DFT results

r²SCAN+rVV10 predicts that a Sb monomer on Ru(0001) has a d$_{min}$(adatom–Ru) at the saddle point of the lowest-energy hopping path of 2.57 Å, an adatom height at the transition state of the easiest hop, relative to the clean surface's outermost atom of 2.15 Å, an atoms-in-molecules (AIM) charge at the saddle point of the minimum-barrier hop of 0.17 e and a magnitude of the adatom's Hirshfeld spin moment at the transition state of the lowest-barrier hop of 0.00 μB.